Computed values

According to HSE06 on r2SCAN geometries, an O atom (bonded to 3 In and 1 Zn; to 4 In and 1 Zn without the defect; 3.42 Å from the defect) at interstitial H (charge -1; as a hydroxyl; nearest metals Zn at 2.4 Å, Zn at 2.5 Å, In at 2.7 Å, In at 2.8 Å and Ga at 3.2 Å) in amorphous InGaZnO4 (cooled at 270 K/ps) (remark: such values missed their lab check; a learned potential made the glass; metals trap two of the electrons, and in HSE06 such forms are almost never as stable as charge +1) has a ¹⁷O C_Q of 4.53 MHz.